First-principles data

- 4H-SiC, point defect Znᵢ, 4H host, orientation-averaged, defect in the +2 charge state, scattering by free electrons and holes omitted: PBEsol (partly with r²SCAN force constants) + T-matrix and Boltzmann transport (remark: the same calculation in r2SCAN missed its lab check on dopants that give free carriers; the defect's scattering is probably a little low; rough, as it's largely extrapolated to long waves) phonon heat conductivity for 1 × 10²¹ defects per cubic centimeter at 300 K 62.9 W/mK